Compound  Space group  Case  Theory  Remark  Result
Si  Fd-3m  In on Si's site at the 90° Shockley partial, Burgers vector 1/6⟨112⟩, line along ⟨110⟩, glide plane (111), core structure: glide set, with the double-period reconstruction, one defect per 15.4 Å of line  HSE06 on r²SCAN geometries  the same calculation in r2SCAN missed its lab check  binding energy to the dislocation (positive if they attract, charge -1) 0.77 eV; binding energy to the dislocation (positive if they attract, charge 0) 0.76 eV
SiC  P6₃mc, no. 186  interstitial H at the core of the basal 30° Shockley partial dislocation with C core atoms, 4H polytype, Burgers vector 1/3⟨1-100⟩, line along ⟨11-20⟩, glide plane (0001), core structure: glide set, with its core atoms paired along the line, one defect per 12.3 Å of line  r2SCAN  this method missed its lab check in Si; the core shifts or is rebuilt, so it depends on the defects' spacing  binding energy to the dislocation (positive if they attract, Fermi level 0.44 eV above the valence band) 2.01 eV; binding energy to the dislocation (positive if they attract, Fermi level 1.85 eV above the valence band) 2.95 eV
GaAs  F-43m, no. 216  S substituting for As at the Ga core of the full 60° dislocation, Burgers vector 1/2⟨110⟩, line along ⟨110⟩, glide plane (111), core structure: glide set, with a 5/7 ring and a single period, one defect per 16.0 Å of line  r2SCAN  this method missed its lab check in Si; includes the potential of a charged line, which depends on the cell  binding energy to the dislocation (positive if they attract, Fermi level 0.16 eV above the valence band) 0.38 eV; binding energy to the dislocation (positive if they attract, Fermi level 0.72 eV above the valence band) 0.72 eV